- MoAlB4 in Immm: r²SCAN single-crystal elastic constant C44 145 GPa, single-crystal elastic constant C55 120 GPa, single-crystal elastic constant C66 185 GPa
- C5H5Cs in Pnma: r2SCAN+rVV10 calculated minimum direct energy gap 4.32 eV
- NdCo2B2 in I4/mmm: r²SCAN ε2 at 0.5 eV excluding the intraband (Drude) term 18, ε2 at 0.75 eV excluding the intraband (Drude) term 19, ε2 at 1 eV excluding the intraband (Drude) term 28, ε2 at 1.25 eV excluding the intraband (Drude) term 23, ε2 at 1.5 eV excluding the intraband (Drude) term 20, ε2 at 2 eV excluding the intraband (Drude) term 17
- W2Rh3Ir3 in Amm2: r²SCAN reflectance at 450 nm 63 %, reflectance at 550 nm 62 %, reflectance at 633 nm 59 %, reflectance at 650 nm 59 %